Q: What does r2SCAN+rVV10 give for one Ne atom on free-standing monolayer h-BN with a four-atom hole (one N and its three neighbours) whose 6 rim atoms each carry one H (at the transition state for permeation) (remark: within the noise)?
A: The imaginary wavenumber along the path with the sheet held still is 78 cm-1.

Task: estimate the r2SCAN+rVV10 result for one He atom on free-standing monolayer 1H-WSe2 with two Se vacancies, one in each face and as close as they can be (at the transition state for permeation) (remark: bonds of the sheet break open; within the noise).
Answer: imaginary wavenumber along the path with the sheet held still 49 cm-1

Q: What does r2SCAN+rVV10 give for one Ar atom on free-standing graphene with a six-atom hole (one ring) (at the transition state for permeation) (remark: within the noise)?
A: The imaginary wavenumber along the path with the sheet held still is 31 cm-1.

Q: What does r2SCAN+rVV10 give for a single H2O molecule on suspended single-layer h-BN containing a one-ring, six-atom vacancy with 6 singly H-terminated edge atoms (at the transition state for permeation) (remark: within the noise)?
A: The imaginary wavenumber along the path with the sheet held still is 79 cm-1.

Q: What does r2SCAN+rVV10 give for one Kr atom on pristine 2D SiO2 (freestanding hexagonal bilayer) (at the transition state for permeation) (remark: within the noise)?
A: The imaginary wavenumber along the path with the sheet held still is 87 cm-1.